First-principles data

| Formula | Space group | Method | Result |
|---|---|---|---|
| NbTaMnO6 | P2_12_12, orthorhombic | r2SCAN+U | B0 150 GPa |
| Mn3Zn2O8 | Pmn2_1, orthorhombic | r2SCAN+U shifted to the HSE06 gap | direct absorption onset at α = 1 μm⁻¹ 3.40 eV; calculated absorption onset relative to the band gap 0.23 eV; direct absorption onset at α = 10 μm⁻¹ 3.58 eV; linear absorption coefficient (direct transitions, 589 nm) 0.00 per μm; ideal solar cell efficiency for a 0.5 μm thick absorber with direct absorption only 1.7 % |
| ThNa2Cs2Se4 | C2/m, monoclinic | r2SCAN+rVV10 | m*_DOS (electrons) 1.9 m_0; 300 K effective density of conduction-band states NC 6.5e+19 cm^-3; energy distance from the lowest conduction band to the next 0.75 eV; hole mass 2.3 m_0; density-of-states mass md* for holes 3.6 m_0; Nv at room temperature 1.7e+20 cm^-3 |
| Pt3Ge | C2/m | r2SCAN | Pt 5d projected DOS at the Fermi level (states/eV per Pt atom) 0.19; Ge 4s projected DOS at the Fermi level (states/eV per Ge atom) 0.036; Ge 4p projected DOS at the Fermi level (states/eV per Ge atom) 0.055 |
| AlCrMn2 | Fm-3m, cubic | r2SCAN | D(EF) 0.70 per eV per atom |
| ZnTi4C3 | P6_3/mmc, hexagonal | r2SCAN | worst-axis ρ0λ 55.0 ×10⁻¹⁶ Ω m² |
| CoCuLa2O6 | P2_1/c, monoclinic | r2SCAN+U | me*[010] 1.2 m_0; mn* at 13° to the bc-plane normal 1.5 m_0; effective electron mass at 13° to the c direction 1.7 m_0 |
| MoSn2KF8 | P-1, triclinic | r2SCAN+U | cell volume per atom 16.5 Å3/atom |
| Ga2CuHf | Cmcm, orthorhombic | r2SCAN | real dielectric function ε1(633 nm) 4.7; imaginary relative permittivity (2nk) at 633 nm 21 |
| Ca2NiRh4As3 | P-4m2 | r2SCAN | shear modulus of elasticity 42.2 GPa; Young's modulus E 115 GPa; Poisson's ratio ν 0.36; ρ 7.46 g/cm3; bulk modulus B 135 GPa; AU 0.12 |
| GdLiNa2I6 | C2, monoclinic | r2SCAN+rVV10 shifted to the HSE06 gap | refractive index at 589 nm nearly normal to the ab plane 1.94; refractive index at 589 nm for light polarized at 3° to a 1.95; b-axis refractive index at 589 nm 1.95 |
| CrRb2Br2Cl2 | Cmce, orthorhombic | r2SCAN+U+rVV10 | Cl 3p electron count per atom (filled states) 5.6; centroid of the occupied Cl 3p PDOS (E_VBM = 0) -3.89 eV |
| Au2FeZr6 | P-62m, hexagonal | r2SCAN | Js 0.007 T; spin polarization P at the Fermi energy -7 % |
| WTb3B7 | Cmcm, orthorhombic | r2SCAN | plasma frequency 1.44 eV; rms electron group velocity at EF 2.87 ×10⁵ m/s; figure of merit ρ0λ 76.9 ×10⁻¹⁶ Ω m²; plasma frequency along the direction where it is lowest 1.30 eV; maximum plasma frequency 1.64 eV; ρλ along the most favorable axis 65.0 ×10⁻¹⁶ Ω m² |
| Ag3CeF8 | R-3m, rhombohedral | r2SCAN | Ce–F nearest-neighbor distance 2.25 Å; Ag–F nearest-neighbor distance 2.29 Å |
| RuFe2Cr | P4/mmm, tetragonal | HSE06 | calculated Eg 0.00 eV |